First-principles data

optB88-vdW gives chalcopyrite CuGaTe$_{2}$ a volume of 29 A^3/atom.
hybrid DFT (HSE06) gives AuSnSb$_{2}$ (No. 65) (P = 2 GPa) a volume of 25 A^3/atom.
r2SCAN+rVV10 gives Ti$_{5}$Zr (No. 189) a volume of 18 A^3/atom.
DFT-LDA gives Mg$_{2}$Zn$_{4}$S$_{2}$Te$_{3}$Se (No. 5) a volume of 25 A^3/atom.